Simulation summary

B20 cobalt monosilicide [P213, No. 198] (under biaxial strain of +1% in the (001) plane) was studied in GGA-PBE, where its lowest optical phonon at the zone centre (negative if imaginary) equals 179.2 cm⁻¹.

Within GGA-PBEsol, phenacite-type germanium nitride (P63 starting geometry) is found to have a volume of 12 Å³ per atom.